CuGe₄Ni in No. 166
functional: hybrid DFT (HSE06)
lowest optical phonon at the zone centre (negative if imaginary): 58.97 cm⁻¹

Ba₄ClSbTe₂ in No. 139, using the Sr₄SbTe₂Cl cell parameters
functional: hybrid DFT (HSE06)
mean distance to the nearest neighbour: 3.298 Å
mean distance from the Ba site to its 6 nearest neighbours: 3.314 Å

Al₂Co₃V in No. 123, +2.4% axial strain in the [001] direction
functional: DFT (LDA)
magnetic moment: 0.00 μB/atom

Ti₅W in No. 65
functional: DFT-PBEsol
formation energy: 0.03 eV/atom